DFT results

ZrTiSi2 (Pmn21) / PET-MAD-S 1.6 (machine-learned potential) (remark: without LO-TO splitting) / top zone-centre optical mode: 418 cm⁻¹